{"formula": "monoclinic GaAlS₃ (010)", "sg": "C2/m, No. 12", "case": "t_film = 3.6 Å", "xc": "HSE06@PBE", "ionization potential [eV]": 6.37}
{"formula": "rhombohedral MgZnGe₂O₆", "sg": "R3, No. 146", "xc": "DFT-PBEsol", "volume [Å³ per atom]": 9.9}
{"formula": "3R-copper indium oxide", "case": "neutral vacant In site, 28-atom simulation cell", "xc": "DFT-PBE", "mean outward shift of the defect site's first shell of neighbours [Å]": 0.266, "largest shift of a host atom [Å]": 0.269}
{"formula": "trigonal TiS₂ (titanium disulfide)", "sg": "P3̄m1, No. 164", "xc": "PBE+D3(BJ)", "mean Fermi velocity [10⁵ m/s]": 3.349}
{"formula": "wurtzite gallium nitride", "case": "biaxially strained by +0.75% in the (0001) plane", "observed": "unstrained GaN (wurtzite, P63mc): band gap 3.39 eV (298 K)", "xc": "HSE06@PBE", "theoretical widest gap near the Fermi level [eV]": 2.844, "theoretical gap between filled and empty levels [eV]": 2.844}
{"formula": "orthorhombic VS (vanadium monosulfide)", "sg": "Pnma, No. 62", "xc": "DFT-PBEsol", "density of states within about 0.2 eV of the Fermi level [states/eV per atom]": 0.939}
{"formula": "orthorhombic SnGeSi₄O₁₂", "sg": "C222, No. 21", "xc": "MACE-MPA-0 (machine-learned potential)", "highest zone-centre vibration of the computed cell [cm⁻¹]": 1199}
{"formula": "monoclinic Sb₃GaSe₂Te₄", "sg": "Cm, No. 8", "xc": "PBE+D3(BJ)", "mean spacing of the layers [Å]": 9.672}
{"formula": "orthorhombic Ta₂O₅ (tantalum pentoxide)", "sg": "Cmmm, No. 65", "case": "(010)-oriented surface, t_film = 6.6 Å", "observed": "Ta2O5 (phase not stated): electron affinity 3.3 eV", "xc": "PW91", "electron affinity [eV]": 3.78}
{"formula": "monoclinic ordered TiSi₀.₅Ge₀.₅", "sg": "C2/m, No. 12", "xc": "MACE-MPA-0 (machine-learned potential)", "energy of formation [eV per atom]": -0.49}
{"formula": "trigonal ScInGa₂O₆ (101̄0)", "sg": "P3̄m1, No. 164", "case": "t_film = 8.6 Å", "xc": "DFT-PBEsol", "theoretical band gap [eV]": 1.88}
{"formula": "monoclinic V₂PAsS₆", "sg": "Cm, No. 8", "case": "two-dimensional (2D) nanosheet, layer number N = 1", "xc": "DFT (LDA)", "remark": "doubtful: it includes the strain energy of another functional's geometry", "energy of formation [eV per atom]": -0.58}
{"formula": "monoclinic SnSi₇C₆Ge₂", "sg": "Pm, No. 6", "case": "neutral Sn-on-Si antisite (site 7 of 7), 32-atom supercell, referenced to the pure elements", "xc": "DFT (LDA)", "remark": "doubtful: it includes the strain energy of another functional's geometry", "defect formation energy [eV]": 1.97}
{"formula": "BiSbTe₃", "case": "neutral vacant Te site (next to 1 Bi and 2 Sb) in a sheet, 20-atom simulation cell", "xc": "DFT (LDA)", "electron affinity [eV]": 4.60}
{"formula": "rhombohedral TiCoSb (titanium cobalt antimonide)", "sg": "R3m, No. 160", "case": "neutral Co-on-Ti antisite, (111) biaxial strain ε = -2% (indexed on the ordered crystal's axes), 24 atoms per cell, elemental reference states", "xc": "DFT-r2SCAN", "remark": "doubtful: it includes the strain energy of another functional's geometry", "defect formation energy [eV]": 2.89}
{"formula": "Al3Nb3N8", "sg": "P-6", "xc": "SevenNet-l3i5 (machine-learned potential)", "bulk modulus [GPa]": 134}